Calculated properties

When Ag<sub>6</sub>AsO<sub>8</sub>P (R3, no. 146) ((10-10)-plane biaxial strain: -1.5%) is calculated with AM05, the calculated minimum direct band gap is 0.416 eV.